DFT results

Mg3Zn3S2Te3Se [Cm] / r2SCAN meta-GGA / shortest Mg–neighbor distance in the first coordination shell: 2.494 Å / longest Mg–neighbour distance in the first coordination sphere: 2.787 Å
RbBe4As3 [P4/mmm] / r2SCAN meta-GGA / ρ: 3.980 g/cm3 / mean nearest-neighbour distance: 2.435 Å / unit-cell edge length a: 3.786 Å / cell parameter along the c axis: 10.08 Å / average of the 20 shortest interatomic distances from the Rb site: 3.797 Å
ZnHOF [Pmn21] / GW (G₀W₀@r2SCAN) / theoretical minimum direct band gap: 5.875 eV
Mg3Zn2Te5 [I-4m2] / r2SCAN meta-GGA / low-frequency dielectric constant: 8.6
chalcopyrite silver gallium telluride / r2SCAN meta-GGA (remark: without LO-TO splitting) / highest-frequency Γ mode without LO–TO splitting: 201 cm^-1
YTiInAl [P4mm], on the lattice of YScInAl / DFT-LDA / average DOS within approximately ±0.2 eV of the Fermi level: 1.050 states/eV per atom / Fermi velocity averaged over the Fermi surface: 2.182 10⁵ m/s / spin polarisation in the vicinity of the Fermi level: 14.17 % / largest atomic spin magnetic moment: 0.489 μ_B
Bi2GeO5 [Cmc21], +0.75% biaxial strain in the (100) plane / PET-OMAD-S (machine-learned potential) / elastic strain energy: 0.517 meV per atom / average in-plane stress (σ_xx + σ_yy)/2 (tensile > 0): 0.758 GPa
Tl2Se (thallous selenide) [P-3m1] / PBEsol+SOC / average DOS within approximately ±0.2 eV of the Fermi level: 0.086 states/eV per atom
SrCa4CdTe6 [C2/m] / DFT (PBEsol) (remark: doubtful) / average electron effective mass: 1.03 m_0
rock-salt cesium fluoride [Fm-3m], +1.6% uniaxial strain along [001], other dimensions held / DFT-LDA / theoretical minimum direct band gap: 5.372 eV
MgCdZn4S6 [P3m1] / r2SCAN meta-GGA / formation energy from the elements: -1.06 eV/atom
Cu2CdSiSSe3 [Cm], -0.8% uniaxial strain along [100] / DFT (PBEsol) / elastic strain energy: 0.316 meV per atom / stress along the uniaxial loading direction (positive for tension): -0.599 GPa